additional iridium atom in the amorphous TiSi2O6 matrix, mean over the most stable site of each cell by HSE06 on r2SCAN geometries (remark: not checked against measurements; a learned potential made the glass) -> transition level above valence band (+3/+2) 1.59 eV, transition level above valence band (+2/+1) 2.26 eV, transition level above valence band (+1/0) 3.16 eV, transition level above valence band (0/-1) 3.87 eV
amorphous Ga-Zn-O with Ga:Zn = 5:1, O atom (bonded to 3 Ga at 1.88 to 1.89 Å) (the lower in coupling of 2 such), defect-free, melt-quenched sample 6 by DFT-r2SCAN (remark: such values missed their lab check; a learned potential made the glass) -> quadrupole coupling C_Q of ¹⁷O 5.66 MHz, field-gradient asymmetry η 0.17
zinc-blende CdTe (space group F-43m), Ru on Cd's site, net spin 3 μB at charge +1 and 4 μB at charge 0, in a metastable form at charge +1 by DFT-HSE06 (remark: a lower electronic state was found; such energies were too low in their lab check) -> vertical emission energy if radiative (electron capture at charge +1) 1.06 eV, vertical photoionization energy (hole release from charge +1) 0.45 eV
adsorbate-free Rh (111) facet, surface Rh atom (bonded to 9 Rh, and to C of the adsorbate; level with the adsorbate-free surface's top heavy atom; one of 6 alike) beside the adsorbed product of the step AlMe2* → AlMe* + Me* (earlier: AlMe3 monomer dissociates at its bond to Me), surface concentration Γ = 1.01 nm⁻² by r2SCAN+rVV10 (remark: the product may have lower forms) -> shortest bond length Rh-Rh 2.65 Å, longest bond length Rh-Rh 2.71 Å, bond length Rh-C (to the adsorbate) 2.27 Å
Mo at the (11-21)[1-100] symmetric tilt grain boundary in hcp Ru, on Ru sites, solute coverage 4.77 atoms/nm² by PBEsol + Landauer transport (remark: the same calculation in r2SCAN missed its lab check on pure metals' clean boundaries; may not be converged) -> specific resistance added to the clean boundary's 0.083 fΩ m², specific resistance 0.480 fΩ m², mean electron reflection probability 42.9 %, Landauer conductance per area 0.8930 ×10¹⁵ S/m²
polar orthorhombic hafnia (space group Pca2_1, orthorhombic), nitrogen substituting for oxygen (N(O)), 4-fold Hf-coordinated O site, mean distance 2.18 Å, total magnetic moment 0 μB for q = +5 and 1 μB for q = +4, metastable configuration for q = +4 by DD-r2SCAN (remark: it has rearranged away from the named sites; one charge is never the lowest (negative U); an unsure charge correction; the carrier changes its orbital on the way; a lower structure may be missing; such barriers missed their lab check, and real ones can be far lower) -> Marcus capture barrier (electron capture at charge +5) 0.24 eV, classical capture barrier from the configuration-coordinate curves (hole capture at charge +4) 2.09 eV, Marcus capture barrier (hole capture at charge +4) 1.33 eV
clean InAs(110) surface, N atom (in NH2; bonded to 2 H, and to In of the surface) of the adsorbed product of the step NH3 → NH2* + H* (NH3 dissociates at a bond to H), surface concentration Γ = 0.64 nm⁻² by r2SCAN on r2SCAN+rVV10 geometries (remark: the product may have lower forms) -> Bader charge of N (ground state) -1.31 e, Bader charge of N (with the core hole, counting its charge) -1.24 e, adsorbate's gain of Bader electrons with the core hole (which overstates the charge transfer) 0.40
intermediate in the aqueous cleavage of the Ge-O bond of Ge(OH)3-OSiH3 (a cluster model of SiGe's oxide) by HF2⁻, 1 further explicit water, etchant at 1 mol/L, associative path; at this point: adduct by B3LYP-D4/C-PCM -> Ge-O distance (bond to the leaving group) 1.794 Å, Ge-F distance (new bond) 1.884 Å, angle between the new bond and the bond to the leaving group 90 degrees